Simulation summary

| crystal | case | theory | remark | result |
|---|---|---|---|---|
| baddeleyite-type hafnium oxide | pair made of Hf-site W and a missing O atom, charge -2, spin 1, on the O site with 3 Hf at a mean 2.08 Å, about C1 symmetry, nucleus: O with 2 Hf at 2.03 to 2.14 Å and 1 W at 2.06 Å, 2.06 Å from the atom with the most spin | DD-PBE0 on HSE06 geometries | the ground state is unsure | isotropic ¹⁷O hyperfine coupling a 0.18 MHz; axial ¹⁷O hyperfine coupling b (A∥ = a + 2b) 3.21 MHz; quadrupole coupling eQVzz/h of ¹⁷O -2.20 MHz; net spin on the atom (in its Voronoi cell) 0.120 electrons |
| hydroxylated α-cristobalite SiO₂(101) (single silanols, 4.9 OH/nm²) | band of the O-H stretch of hydrogen-bonded OH bonded to Hf and Si (one mode per cell) at the reacting site before the step O-HfCl3* + tBuOH → O-HfCl2(OtBu)* + HCl (earlier: HfCl4 binds at O-H and loses Cl as HCl), lateral cell size 1.6 nm² | rev-vdW-DF2 | - | mean length of the stretching bonds 0.990 Å |